Calculated properties

zinc-blende aluminum arsenide (F-43m, No. 216), O_As, charge +1, O relaxed off the site by DFT (PBEsol) -> on-site spring constant k_min of oxygen in the most compliant direction 4.9 eV/Å², intermediate principal value of the onsite force-constant tensor Φ_ii of the oxygen atom 10.3 eV/Å², on-site force constant of O along the stiffest direction 10.3 eV/Å²
wurtzite aluminum nitride (P6_3mc, No. 186), O_i, charge -2 by DFT (PBEsol) -> on-site spring constant k_min of oxygen in the most compliant direction 14.2 eV/Å², intermediate principal value of the onsite force-constant tensor Φ_ii of the oxygen atom 23.4 eV/Å², on-site force constant of O along the stiffest direction 23.4 eV/Å²